r²SCAN gives Ga incorporated on the Zn sublattice (Ga_Zn) in ZnIr2V (P4/mmm, No. 123) (site fraction 1/8) a lattice constant a of 2.818 Å, a lattice constant c of 6.892 Å, a mean distance from the doped site to its 12 nearest neighbours of 2.724 Å and a change in volume per atom of 0.065 %.

GGA-PBEsol gives the Zn2Pt3 (10-11) surface (R-3m, No. 166) (9.7 Å thick film) a surface energy of 1.88 J/m2.

GGA-PBEsol predicts that Cd incorporated on the Li sublattice (Cd_Li) in zinc-blende LiCl (site fraction 1/27) has a calculated widest gap near the Fermi level of 3.649 eV and a calculated gap between filled and empty levels of 0.279 eV. Experimentally, undoped LiCl (NaCl structure, Fm-3m) has a band gap of 9.4 eV.

OFR2 predicts that PbIn7O12 (P1, No. 1) (intermediate defect pair) (remark: doubtful: it includes the strain energy of another functional's geometry) has an interaction energy of the pair (negative for attraction) of -0.223 eV.